First-principles data

amorphous Al2O3 with 7.2 OH per nm², C atom (in C12H33HfN4; bonded to 3 H and C; 1.1 Å above the adsorbate-free surface's top heavy atom) of reacted Hf(NEtMe)4 (turned into C12H33HfN4 (with H from the slab, on O)), coverage 0.45 per nm²
functional: r2SCAN+rVV10
remark: one small patch, and a learned potential made the glass; the surface is metastable, as it has a lower form; other products may be lower
bond length C-H: 1.09 Å
bond length C-C: 1.52 Å

amorphous SiO2 surface at a coverage of 4.1 OH per nm², C atom (in a molecule with no bond to the surface; bonded to H and 2 C; one of 3 alike) of intact adsorbed pyridine, adsorbate coverage of 0.69 per nm²
functional: r2SCAN+rVV10
remark: one small patch, and a learned potential made the glass; the surface is metastable, as it has a lower form
bond length C-H: 1.08 Å
shortest bond length C-C: 1.38 Å
longest bond length C-C: 1.39 Å
height above the adsorbate-free surface's top heavy atom: 0.3 Å